Simulation summary

## He + Ca system (two neutral atoms in free space), lowest electronic state found, relative to the separate atoms
scalar-relativistic ωB97M-V results
remark: not checked against measurements
interaction energy at a separation of 0.6 Å: 81.42 eV
interaction energy at a separation of 0.7 Å: 53.20 eV
interaction energy at a separation of 0.8 Å: 36.69 eV
interaction energy at a separation of 0.9 Å: 25.89 eV
interaction energy at a separation of 1 Å: 18.29 eV
interaction energy at a separation of 1.1 Å: 12.81 eV

## antipolar orthorhombic (Pbca) Hf0.5Zr0.5O2 with S on 3.12% of the anion sites, stress-free, one quasi-random Hf16Zr16O62S2 cell
DFT-LDA results
remark: not checked against measurements
pseudocubic short-axis length: 4.993 Å
pseudocubic lattice parameter b$_{pc}$, with a$_{pc}$ ≤ b$_{pc}$ ≤ c$_{pc}$: 5.038 Å
longest pseudocubic lattice constant: 5.235 Å

## V_O defect in amorphous In-Zn oxide, In/Zn = 5/1, 174-atom sample no. 4
HISS + transition-state theory with r2SCAN prefactors results
remark: a learned potential made the glass; not checked against measurements; corrected for the glass's own relaxation
activation energy for defect diffusion (charge +2, 100–400 °C): 1.71 eV
log10 of the Arrhenius prefactor of the diffusivity in cm²/s for charge +2 between 100 and 400 °C: -0.1

## gaseous Ir(CO)(CNMe)⁺, cation of: carbonyl(methyl isocyanide)iridium
ωB97M-V//ωB97X-D3(BJ) results
remark: a ground state's spin is unsure; the ion may have a lower form
ground-state 2S + 1 value: 1

## amorphous InGaZnO$_4$, O atom (bonded to 3 In at 2.05 to 2.19 Å), defect-free, quenched sample 4
DFT (r2SCAN) results
remark: such values missed their lab check; a learned potential made the glass
oxygen-17 quadrupolar coupling C_Q: 5.06 MHz
electric field gradient asymmetry parameter: 0.69

## Cu adatom on a free-standing GaS monolayer containing a single top-layer S vacancy, where it lands from above
r2SCAN+rVV10 results
remark: this method missed its lab check
out-of-plane position relative to the sheet centre plane: 2.33 Å

## gaseous SnH3I, name: trihydridoiodotin
ωB97M-V//ωB97X-D3(BJ) results
Sn 5p component of the MO hosting the attached electron after geometry relaxation of the anion: 39 %
I 5p component of the MO hosting the attached electron after geometry relaxation of the anion: 28 %
Sn 5s component of the MO hosting the attached electron after geometry relaxation of the anion: 17 %
H 1s component of the MO hosting the attached electron after geometry relaxation of the anion: 12 %
root-mean-square radius of the excess electron's orbital at the optimized anion geometry: 2.4 Å

## clean Si(001)-2×1, band of the bend of SiH bonded to C and two Cl (2 modes per cell) at the reacting site after the step SiH2Cl2(g) → SiHCl2* + H* (at the two atoms of one dimer (bare Si and bare C)), 2.4 nm² cell
rev-vdW-DF2 results
remark: not checked against measurements; the product may have lower forms
per-cell infrared absorption intensity for light polarized normal to the surface: 47 km/mol